Calculated properties

Task: estimate the HSE06 result for rhombohedral Tl$_2$Ge$_2$S$_3$ [No. 166].
Answer: E$_g$ (HSE06, freestanding monolayer) 0.88 eV

Task: estimate the HSE06 result for rhombohedral SrPb$_2$SbAs [No. 160].
Answer: E$_g$ (HSE06, freestanding monolayer) 0.70 eV

Task: estimate the the single-layer tool (HSE06, on r2SCAN+rVV10's structure) result for trigonal AlSi$_{12}$C$_{12}$NH [No. 164].
Answer: E$_g$ (HSE06, freestanding monolayer) 1.02 eV

Task: estimate the HSE06 result for monoclinic Ga$_3$Te$_2$S [No. 8].
Answer: E$_g$ (HSE06, freestanding monolayer) 2.63 eV

Q: What does HSE06 give for rhombohedral calcium zinc lead arsenide (CaZnPbAs$_2$) [No. 166]?
A: The E$_g$ (HSE06, freestanding monolayer) is 1.32 eV.

Q: What does HSE06 give for rhombohedral lead bismuth oxide (PbBi$_2$O$_4$) [No. 166]?
A: The E$_g$ (HSE06, freestanding monolayer) is 3.45 eV.

Task: estimate the the single-layer tool (HSE06, on r2SCAN+D4's structure) result for monoclinic Bi$_2$Po$_3$ [No. 12].
Answer: E$_g$ (HSE06, freestanding monolayer) 0.97 eV

Q: What does HSE06 give for monoclinic RuIr$_8$(NH$_3$)$_2$(AsS)$_8$(S$_2$) [No. 14]?
A: The E$_g$ (HSE06, freestanding monolayer) is 0.86 eV.